Q: What does WC give for La5ScIn2N2 (I4/mmm)?
A: The average volume per atom is 24.9 Å³ per atom.

Task: estimate the r2SCAN result for Cd<sub>5</sub>SeTe<sub>4</sub> (#160).
Answer: average volume per atom 33.9 Å³ per atom

Q: What does PET-OMat-S (machine-learned potential) give for FeCu<sub>3</sub>Si<sub>6</sub>N<sub>6</sub> (#162) (remark: without LO-TO splitting)?
A: The ω<sub>max</sub>(Γ) is 1268 1/cm.

Task: estimate the PET-OMat-S (machine-learned potential) result for the Ru-Pt compound RuPt<sub>3</sub> (#221).
Answer: average volume per atom 15.2 Å³ per atom

Task: estimate the LDA result for SiS<sub>2</sub> (#154).
Answer: lowest zone-centre optic mode frequency (negative when imaginary) 60.87 1/cm, one-third of the trace of the high-frequency dielectric tensor 6.586, direction-averaged n(0) 2.566 and optical birefringence (extraordinary minus ordinary) 0.181

Q: What does PBEsol give for FeB-type TiSi (Pnma) (+1.6% biaxial strain in the (100) plane, other dimensions held)?
A: The lowest zone-centre optic mode frequency (negative when imaginary) is 165.1 1/cm.

Q: What does PBEsol give for BaSb2O6 (P4/mmm)?
A: The formation enthalpy is -1.68 eV per atom.

Q: What does r2SCAN+D3(BJ) give for MgCd<sub>3</sub>At<sub>8</sub> (#121) (remark: doubtful)?
A: The m<sub>h</sub>* (harmonic average over directions) is 0.583 mₑ.

Q: What does r2SCAN give for the scandium zirconium vanadium antimonide ScZrV<sub>2</sub>Sb<sub>2</sub> (#107)?
A: The formation enthalpy is -0.59 eV per atom.

Q: What does HSE06 give for the Nb-Ru-Ir-Co compound NbRuIrCo (#47) (-1.6% biaxial strain in the (001) plane) (remark: without LO-TO splitting)?
A: The ω<sub>max</sub>(Γ) is 238 1/cm.

Q: What does r2SCAN give for the ruthenium copper platinum oxide Ru<sub>2</sub>CuPtO<sub>8</sub> (#71)?
A: The average volume per atom is 10.4 Å³ per atom.

Q: What does optB86b-vdW give for YZrPtPd (F-43m)?
A: The DOS within ~0.2 eV of E<sub>F</sub> is 0.810 states/eV per atom and the mean Fermi speed is 4.325 10⁵ m/s.